DFT results

According to LDA, monoclinic (P21/c) ZrO2 with Sn on 3.12% of the cation sites and uncompensated vacancies on 1.56% of the O sites (stress-free, one quasi-random Zr31SnO63 cell) (remark: not checked against measurements) has a ⟨ε^S⟩, static relative permittivity of 20.3, an orientationally averaged ε∞ of 5.44, a lowest principal low-frequency permittivity at constant strain, electronic plus ionic of 16.8, a middle eigenvalue of the static dielectric tensor at fixed strain of 21.2 and a largest principal static dielectric constant at fixed strain of 23.0.
At the r2SCAN+rVV10 level, tetragonal HfO2 in P42/nmc with Gd at 12.5% and Ge at 6.25% of the cation sites and O vacancies at 3.12% of the O sites for charge neutrality (stress-free, one quasi-random Hf26Gd4Ge2O62 cell) (remark: this method missed its lab check; the tetragonal cell is distorted, and is tetragonal only on average) shows a ⟨ε^S⟩, static relative permittivity of 31.5, a lowest principal low-frequency permittivity at constant strain, electronic plus ionic of 24.7, a middle eigenvalue of the static dielectric tensor at fixed strain of 29.9 and a largest principal static dielectric constant at fixed strain of 39.9.
At the r2SCAN level, tetragonal (P42/nmc) Hf0.5Zr0.5O2 with Y on 6.25% of the cation sites and compensating vacancies on 1.56% of the O sites (clamped to the polar phase's (001) plane at +2% biaxial strain, in its own lowest orientation, one quasi-random Hf15Zr15Y2O63 cell) (remark: the same calculation in r2SCAN+rVV10 missed its lab check; the tetragonal cell is distorted, and is tetragonal only on average) shows a ⟨ε^S⟩, static relative permittivity of 18.0, an ε⊥ at constant strain (4-fold axis in-plane) of 19.8, a lowest principal low-frequency permittivity at constant strain, electronic plus ionic of 14.1, a middle eigenvalue of the static dielectric tensor at fixed strain of 19.3 and a largest principal static dielectric constant at fixed strain of 20.5.
At the r2SCAN+rVV10 with PBEsol's Born charges and ε∞ level, LaScO3 (perovskite) ((001) film at -3% biaxial strain, space group P21/m, pseudocubic axes a ≤ b, single domain at 0 K and fixed strain) (remark: not checked against measurements) shows an orientationally averaged static dielectric constant of 27.6, a static dielectric constant perpendicular to the film of 34.1, a static dielectric constant along a of 23.5, a static permittivity in the b direction of 25.3 and a static k value in the c direction of 34.1.